{"compound": "In4AlAsN2Sb2", "space_group": "No. 8", "method": "r2SCAN meta-GGA", "remark": "doubtful: the cell and its end members may not have kept one structure", "energy relative to the composition-weighted average of In4AlAs3Sb2 and In4AlN3Sb2 in their Cm forms [meV per atom]": 61.71}